Mg3NiO4 in Pm-3m, Mg 2p3/2 by DFT-HSE06 → binding energy below the valence band edge 47.10 eV
PbSnTe2 in R-3m by r2SCAN+rVV10 → Pb c-axis RMS displacement at 298 K 0.139 angstrom, root mean square atomic displacement (Pb, ⊥ c, 298 K) 0.135 angstrom, Sn c-axis RMS displacement at 298 K 0.136 angstrom, root mean square atomic displacement (Sn, ⊥ c, 298 K) 0.141 angstrom, Te c-axis RMS displacement at 298 K 0.106 angstrom, root mean square atomic displacement (Te, ⊥ c, 298 K) 0.106 angstrom
ordered In0.5Al0.5N in I-42d, n-type conduction by r2SCAN+SOC → Seebeck coefficient at 600 K and a carrier concentration of 1e+18 cm⁻³ -382 μV K⁻¹, Seebeck coefficient at 600 K and a carrier concentration of 1e+19 cm⁻³ -195 μV K⁻¹, Seebeck coefficient at 600 K and a carrier concentration of 1e+20 cm⁻³ -64 μV K⁻¹
Pt2Al3 in P-3m1 by PBEsol+SOC → temperature coefficient of resistivity at 300 K 0.39 % per K, electrical resistivity at 77 K 0.93 μΩ cm, lowest 8 nm nanowire resistivity among the three axes at 300 K 21 μΩ cm, current-weighted electron mean free path at 300 K 26 nm, transport relaxation time τtr (Drude model, 300 K) 26 fs, electronic thermal conductivity from the Wiedemann–Franz law at 300 K 110 W/(m·K)
wurtzite-derived manganese germanium nitride by DFT-r2SCAN → highest phonon frequency ω_max 793 cm^-1, highest LO phonon frequency at Γ 793 cm^-1, average phonon wavenumber 400 cm^-1, first-moment Debye temperature 768 K, width of the largest phonon bandgap 96 cm^-1, phonon zero-point energy EZP 74.5 meV atom⁻¹
tetragonal yttrium oxyfluoride in P4/nmm by DFT-HSE06 → clamped-ion dielectric permittivity ε(∞) 3.03, refr. index 1.74, birefringence 0.084, below-gap reflectance 0.073, clamped-ion polarisability 3.96 Å³ per formula unit; vs experiment: refractive index = 1.682 (tetragonal, at 589 nm, least principal value)
Hg2GeSe4 in I-4 by r2SCAN+SOC (remark: The undoped crystal's own electrons and holes change the coefficient by 10 μV/K or more up to 10¹⁹ per cm³ at 900 K, and the second set's often at heavier doping and lower temperature too. Those values hang on the gap, and on giving electrons and holes the same relaxation time. r2SCAN usually makes a gap too narrow. HSE06 gives these bands a gap of 1.14 eV) → undoped electrical conductivity over relaxation time at 600 K 0.0040 ×10¹⁸ per Ω m s, undoped electrical conductivity over relaxation time at 900 K 0.077 ×10¹⁸ per Ω m s
orthorhombic dicalcium stannide by r2SCAN+SOC (remark: The undoped crystal's own electrons and holes change the coefficient by 10 μV/K or more up to 10¹⁹ per cm³ at 600 K and up to 10²⁰ at 900 K, and the second set's often at heavier doping and lower temperature too. Those values, of which some even have their sign reversed, hang on the gap, and on giving electrons and holes the same relaxation time. r2SCAN usually makes a gap too narrow. HSE06 gives these bands a gap of 0.37 eV) → undoped Seebeck coefficient at 300 K in the density-of-states scattering model -188 μV K⁻¹, undoped Seebeck coefficient at 600 K in the density-of-states scattering model -16 μV K⁻¹, undoped Seebeck coefficient at 900 K in the density-of-states scattering model 24 μV K⁻¹
monoclinic barium magnesium disilicate, absolute temperature 300 K by DFT-r2SCAN → lattice thermal conductivity 3.6 W/(m·K), isotopically pure κph 3.6 W/(m·K), lattice thermal conductivity κL for 100 nm grains 2.6 W/(m·K), lattice thermal diffusivity αL 1.8 mm²/s, volumetric specific heat at constant volume 1.97 MJ/(m³ K), heat-capacity-weighted anharmonic phonon linewidth as a percentage of frequency 2.3
ThSnI6 in P-31c by DFT-HSE06 → clamped-ion dielectric permittivity ε(∞) 5.46, refr. index 2.34, birefringence 0.046, below-gap reflectance 0.160, clamped-ion polarisability 49.6 Å³ per formula unit
Cu2CdSiSeS3 in Cm by r2SCAN+SOC (remark: The undoped crystal's own electrons and holes change the coefficient by 10 μV/K or more up to 10¹⁸ per cm³ at 900 K, and the second set's often at heavier doping and lower temperature too. Those values hang on the gap, and on giving electrons and holes the same relaxation time. r2SCAN usually makes a gap too narrow. HSE06 gives these bands a gap of 2.08 eV) → thermoelectric power of the undoped crystal along its lowest-resistivity direction at 900 K -453 μV K⁻¹, S (undoped, second-best conducting axis, 900 K) -484 μV K⁻¹, Seebeck coeff. (intrinsic, 3rd most conductive direction, 900 K) -514 μV K⁻¹
RbBe2F5 in C2 by DFT-r2SCAN → elastic modulus c11 57.5 GPa, elastic modulus c12 14.6 GPa, elastic modulus c13 16.2 GPa, elastic modulus c22 40.1 GPa, elastic modulus c23 9.1 GPa, elastic modulus c33 27.4 GPa
zinc(II) oxide (ZnO) in P6_3mc, absolute temperature 300 K by DFT-r2SCAN → phonon frequency at 50% of cumulative κ_lat (grain size 100 nm) 105 cm^-1, phonon frequency at 90% of cumulative κ_lat (grain size 100 nm) 202 cm^-1
Y4N2Te2S in C2/m by DFT-r2SCAN → square root of the a-axis mean-square displacement of Y at 298 K 0.083 angstrom, square root of the b-axis mean-square displacement of Y at 298 K 0.076 angstrom, Y c-axis RMS displacement at 298 K 0.080 angstrom, square root of the a-axis mean-square displacement of N at 298 K 0.090 angstrom, square root of the b-axis mean-square displacement of N at 298 K 0.080 angstrom, N c-axis RMS displacement at 298 K 0.085 angstrom
MnZrSe3 in P2_1/m, absolute temperature 300 K by r2SCAN+rVV10 → median MFP of heat-carrying phonons 15 nm, median vg (heat carriers) 1.9 km/s, median heat-carrier lifetime 7.2 ps
Na6MnS4 in P63mc, at 300 K by DFT-r2SCAN → cubic force at classical thermal amplitudes (% of harmonic) 25, 4ph percentage of the scattering rate of heat-carrying modes 13, off-diagonal contribution to lattice thermal conductivity in percent 27